{"compound": "RbIF", "space_group": "I4/mmm", "method": "HSE", "calculated band gap Eg [eV]": 2.60}
{"compound": "La2LuYO6", "space_group": "P-3m1", "method": "SG4", "real part of the complex refractive index at 193 nm": 2.275, "k at 193 nm": 1.387, "long-wavelength refractive index n∞ averaged over polarisation directions": 2.111, "signed birefringence (nε − nω)": -0.057}
{"compound": "hexagonal Ni3N", "system": "biaxially strained by +3% in the (10-10) plane, cell otherwise fixed", "method": "vdW-DF2", "calculated band gap Eg [eV]": 0.00}
{"compound": "PtCs4O4", "space_group": "C2/m", "system": "-1.5% equibiaxial strain in (001)", "method": "r²SCAN", "largest O–ligand distance in the first coordination shell [angstrom]": 1.945, "out-of-plane strain ε⊥ for the (001) orientation [%]": 0.989}